1. Ga dangling bond with two Sb and one O back-bond near the Al2O3/Ga-terminated GaSb(001) interface, 0.0 Å below interface 1 on the GaSb side, top Al2O3/cation-terminated GaSb(001) interface: TASK (remark: one site in one model; a metastable level in HSE06; the same calculation in HSE06 failed its lab check on Si and SiC) +1/0 trap level above the GaSb valence band edge 0.34 eV, 0/-1 trap level above the GaSb valence band edge 0.36 eV
2. unsupported (011) nanosheet comprising 8 cationic layers of orthorhombic Pca21-ZrO2, in-plane lattice biaxially strained by +3%, c is the polar axis, negative face decorated with H⁺ and positive face with OH⁻, each at 1 per 40 Å²: PBEsol on r²SCAN+rVV10 geometries (remark: not checked against measurements; sensitive to the arrangement of H) vacuum level on the side the polarization points toward minus that on the opposite side 1.52 eV
3. gas-phase reaction PtF2 → PtF + F: rev-vdW-DF2//PBE0-D3(BJ) (remark: not checked against measurements; spin-orbit coupling is treated only roughly) ΔH_rxn at 298 K 488.0 kJ mol⁻¹
4. ZrN in Fm-3m, Ru migration by the vacancy mechanism, on Zr's site, paired with a vacancy of Zr: optB86b-vdW on r²SCAN geometries (remark: the same calculation in r2SCAN missed its lab check; a lower path may be missing) extrinsic diffusion activation energy (fixed vacancy concentration) 2.54 eV